According to r2SCAN meta-GGA, diffusion of interstitial As in bulk 2H-WS2 (space group P6_3/mmc) (charge state +1, unpaired electrons: 2) (remark: r2SCAN's barrier changed by -0.22 eV from the smaller supercell to the larger, so it may not be converged in the cell's size) has a barrier to migration along the (0 0 1) plane of 0.23 eV.

At the r2SCAN meta-GGA level, SrFe2P2 (space group I4/mmm) shows a total magnetic moment per atom of 0.00 μ_B/atom.

According to r2SCAN with HSE06 band edges, Be on B's site in Ba2MgB6O12 (space group R-3) (remark: further charges may be stable) has a no. of unpaired electrons for defect charge 0 of 1 and a no. of unpaired electrons for defect charge -1 of 0.00.

According to HSE06 hybrid DFT, the (001) facet of SnV4O12 (space group C2) (O-terminated, with a half-occupied layer of V and O beneath, from the bulk band edges) has a conduction band minimum below the vacuum level of 5.60 eV.

At the r2SCAN meta-GGA level, the (100) facet of TiFe (space group Pm-3m) (Fe-terminated, with Ti beneath) shows a vacuum work function of 3.83 eV.

At the r2SCAN meta-GGA level, the (210) facet of cubic SrHfO3 (space group Pm-3m) (terminated by a half-occupied layer of SrO, with HfO2 beneath, from the bulk band edges) shows a conduction band minimum below the vacuum level of 0.41 eV.

According to HSE06 hybrid DFT, the Al_Si–O_N complex in sinoite (Si2N2O) (remark: the host may rearrange around Al_Si–O_N(-2)) has a pairing energy for Al_Si′ + O_N′ → (Al_Si-O_N)′′ (> 0 is attractive) of -0.32 eV.

At the r2SCAN meta-GGA level, the (10-14) facet of Nb2Ru3Ge2 (space group R3m) (terminated by a half-occupied layer of Ru, with NbGe beneath) shows an average surface energy of 2.55 J m⁻² and an azimuthally averaged mean surface stress (tensile > 0) of 2.8 N/m.

At the HSE06 hybrid DFT level, the (101) facet of BaGd2PdO5 (space group P4/mbm) (Gd-terminated, with 2 O beneath, from the bulk band edges) shows a conduction band minimum below the vacuum level of 0.87 eV.

According to HSE06 hybrid DFT, the (311) facet of NaCl-type MgSe (terminated by a half-occupied layer of Se, with Mg beneath, from the bulk band edges) has an ionization potential of 6.30 eV.

At the r2SCAN meta-GGA level, CaBiCr2O8 (space group I-4m2) shows a D(EF) with spin-orbit interaction of 0.26 per eV per atom.

At the r2SCAN+rVV10 level, the (100) surface of La4N2Se3 (space group C2/c) (ending in half a plane of Se over Se and La) shows an energy of occupied surface states above the valence band maximum of 0.30 eV and a scalar surface stress ½ Tr f (positive if tensile) of 0.6 N/m.

According to r2SCAN meta-GGA, the (100) facet of BaSi2O2N2 (space group Pbcn) (terminated by a half-occupied layer of Ba, with O beneath, from the bulk band edges) has an ionization potential of 2.57 eV.

According to HSE06 hybrid DFT, the (001) surface of CH5B9Br5Cs (space group P4/nmm) (ending in H over C, 4 H, 4 B and 4 B, from the bulk band edges) has a conduction band minimum below the vacuum level of 2.14 eV.

At the r2SCAN meta-GGA level, the (11-20) surface of Ba2Mg12Sn7 (space group P-3) (ending in half a plane of Ba2Sn over Mg) shows a vacuum work function of 3.22 eV.

According to r2SCAN meta-GGA, a self-trapped electron polaron in Ba2CaPd3O6 (space group Fmmm) has a trapping energy E_trap of 0.82 eV, an Ec − Et of 1.77 eV, a lattice deformation energy of 0.95 eV and an activation energy for hopping of 0.36 eV.